DFT results

zinc-blende GaAs (space group F-43m), Ga on As's site next to N on As's site, charge -1, spin 1/2, about C1 symmetry, nucleus: Ga with 3 As at 2.44 to 2.48 Å and 1 Ga at 2.50 Å, 2.5 Å from the atom with the most spin by DD-PBE0 on HSE06 geometries (remark: the isotropic part lacks core polarization) -> A_iso(⁶⁹Ga) 410 MHz, ⁶⁹Ga anisotropic hyperfine parameter b (A∥ = a + 2b) 50.0 MHz